{"formula": "tetragonal MgSnS2", "sg": "P4mm, No. 99", "xc": "rev-vdW-DF2", "energy of formation [eV per atom]": -0.80}
{"formula": "trigonal Co2Cu", "sg": "P-3m1, No. 164", "xc": "MACE-MPA-0 (machine-learned potential)", "energy of formation [eV per atom]": 0.07}